Computed values

According to r2SCAN+rVV10, PtRhTe3 (R-3m) has an EFG tensor eigenvalue Vzz for Rh of 2.21 ×10²¹ V/m² and an electric field gradient asymmetry η at the rhodium nucleus of 0.00.
According to r²SCAN, CuGa8 (I4/mmm) has a bandwidth of hyperbolic dispersion of 0.00 eV and an average interband dielectric loss factor ε″ over the 800–2500 nm band of 124.